ordered Sc0.5In0.125Al0.375N (R3m, no. 160) by r2SCAN => calculated max. energy gap near EF 0.774 eV, calculated E_LUMO − E_HOMO 0.774 eV
NbV6Mo2, (001)-oriented film, film thickness ~9 Å, plane indexed on the ordered lattice, Ti replacing the outermost V atoms by vdW-DF-cx => calculated band gap 0.0 eV
antifluorite Rb2O(1 1 0) slab, 4.7 Å thin film by HSE06 => calculated direct band gap 1.526 eV
Nb4B2SnS(11-20) slab (P-6m2, no. 187), 6.6 Å thin film by PBEsol => surface formation energy 2.7 J m-2
ordered Cd0.75Zn0.25S0.5Te0.5 (Pmm2, no. 25), neutral missing Cd atom (next to 4 Te), vs. pure elements, 32 atoms/cell by LDA (remark: doubtful: it includes the strain energy of another functional's geometry) => defect formation enthalpy ΔHf 2.4 eV
Hg6ZnCd5Se4Te8 (Fmm2, no. 42) by r2SCAN => mixing enthalpy with respect to Pmm2 Hg3Zn3Se2Te4 and Pmm2 Hg3Cd3Se2Te4 0.326 meV/atom
PtSbAs(0 0 1) slab (P213, no. 198), 6.2 Å thin film by HSE06 => calculated direct band gap 0.686 eV
PtSbSe(0 1 0) slab (Pmn21, no. 31), 10.3 Å thin film by r2SCAN => density of states N(E) averaged over approximately EF ± 0.2 eV 0.676 states/eV per atom
ZrGe2O6(11-20) slab (P-31m, no. 162), 9.8 Å thin film by HSEsol (remark: doubtful: it includes the strain energy of another functional's geometry) => surface formation energy 1.4 J m-2
ordered Cs1.5K0.5NaAs (C2/m, no. 12) by r²SCAN-L (remark: doubtful: it includes the strain energy of another functional's geometry) => E_form -0.4 eV/atom
ScCoIn5 (P4/mmm, no. 123) by vdW-DF3-opt2 => density of states N(E) averaged over approximately EF ± 0.4 eV 0.440 states/eV per atom
Fe3Co2Ni (P4mm), (110) surface, 5.2 Å film by HISS => work function 4.0 eV
CuGa3AsPTe2 (I212121, no. 24) by r2SCAN => directional harmonic mean hole mass ⟨1/mh*⟩⁻¹ 0.166 mₑ, mixing enthalpy with respect to P-4m2 CuGa3As2Te2 and P-4m2 CuGa3P2Te2 0.551 meV/atom
Co(0001) slab (P6/mmm, no. 191), 11.2 Å thin film by HSE06 (remark: doubtful: the run may have ended in a false, metastable or unconverged electronic or spin state) => density of states N(E) averaged over approximately EF ± 0.2 eV 0.259 states/eV per atom, degree of spin polarisation around EF -11.93 %, maximum site-projected spin moment 2.167 μB
Ti4WAl2C3 (R3m, no. 160), neutral missing Ti atom (site 4 of 4), supercell of 40 atoms by TM => density of states N(E) averaged over approximately EF ± 0.4 eV 0.388 states/eV per atom
YNiB4 (I4/mmm, no. 139) by r²SCAN+rVV10 => E_form -0.6 eV/atom